Calculated properties

1. CuSnBiTe$_{3}$(1 1 0) in P2$_{1}$/m, monoclinic, 7.7 Å film: PBEsol VBM depth below vacuum 4.65 eV
2. Y$_{7}$Pd$_{2}$S$_{2}$(0 1 0) in Imm2, orthorhombic, 14.9 Å film: HISS DOS near E$_{F}$ (about ±0.2 eV) 0.808 states/eV per atom
3. LaYRuCu, (110)-oriented slab, about 7 Å thick, with Ag for the outermost Cu: vdW-DF calculated band gap 0.00 eV
4. Ba$_{2}$OsHO$_{6}$ in Cm, monoclinic: r2SCAN (remark: not the ground state) largest local magnetic moment (spin contribution) 0.435 Bohr magnetons
5. trirutile MgBi$_{2}$O$_{6}$, iridium substitutional on bismuth, 1 in 8: r2SCAN calculated energy gap between occupied and unoccupied states 0.000 eV
6. CsKNiC$_{4}$N$_{4}$ in C2/c, monoclinic, neutral potassium vacancy, 44-atom cell: r2SCAN calculated largest E$_{g}$ near the Fermi energy 3.392 eV, calculated energy gap between occupied and unoccupied states 0.000 eV
7. ZrAgCu in P-6m2, hexagonal, niobium substitutional on zirconium, 1 in 12: r²SCAN+SOC DOS near E$_{F}$ (about ±0.4 eV) 0.585 states/eV per atom
8. Ti$_{2}$V$_{2}$W$_{3}$(10-11) in R-3m, rhombohedral, 7.5 Å film: PBEsol work function φ 3.64 eV
9. perovskite potassium tantalate, selenium substitutional on oxygen, 1 in 24: PBEsol calculated largest E$_{g}$ near the Fermi energy 1.633 eV, calculated energy gap between occupied and unoccupied states 1.633 eV [experiment: KTaO3 (Pm-3m): band gap 3.6 eV (n-type)]
10. Y$_{6}$PdPtAg$_{4}$ in I4/mmm, tetragonal: MACE-MPA-0 (machine-learned potential) S-wave velocity of the polycrystalline material 2.006 km/s, Debye temperature from elastic constants 233.6 K
11. Mg$_{5}$Pt$_{6}$Al in Immm, orthorhombic, iron substitutional on platinum (13-fold site), 1 in 12: HSE06 DOS near E$_{F}$ (about ±0.4 eV) 0.209 states/eV per atom, spin polarization ratio near the Fermi energy -9.03 %, total magnetization of the cell 2.746 Bohr magnetons, largest local magnetic moment (spin contribution) 3.227 Bohr magnetons
12. MgPtPd$_{4}$ in Cmmm, orthorhombic, neutral palladium vacancy (site 1 of 2), 36-atom cell: r2SCAN DOS near E$_{F}$ (about ±0.4 eV) 0.871 states/eV per atom
13. zinc-blende ZnPo, neutral polonium vacancy, 32-atom cell: LDA calculated largest E$_{g}$ near the Fermi energy 0.213 eV, calculated energy gap between occupied and unoccupied states 0.213 eV
14. AlGeP in P3m1, trigonal: PBEsol (remark: without LO-TO splitting) maximum zone-center phonon frequency (no LO-TO splitting) 432 cm^-1
15. Cd$_{4}$Zn$_{2}$S$_{5}$Te in P3m1, trigonal, neutral cadmium-on-zinc antisite (next to 4 S), 36-atom cell, from the pure elements: PBEsol E$_{form}$ 0.04 eV
16. Ga$_{7}$P$_{6}$Sb in R3m, rhombohedral, neutral gallium vacancy (site 4 of 7), 42-atom cell: r2SCAN (remark: doubtful) calculated largest E$_{g}$ near the Fermi energy 0.471 eV